Ca2SbTe4Tl [#65] by PBEsol, on the structure from rev-vdW-DF2, of the electrons alone => PBEsol refractive index 4.424, Δn (PBEsol) 0.187
Br3Rb [#166] by PBEsol, on the structure from r²SCAN+rVV10, of the electrons alone, at long wavelengths => PBEsol refractive index 1.996, Δn (PBEsol) 0.777
CsF4Lu [#63] by PBEsol, on the structure from r²SCAN, of the electrons alone => PBEsol refractive index 1.471, Δn (PBEsol) 0.008
F8LiN2NaW2 [#1] by PBEsol, on the structure from r²SCAN, of the electrons alone, at long wavelengths => PBEsol refractive index 1.660, Δn (PBEsol) 0.395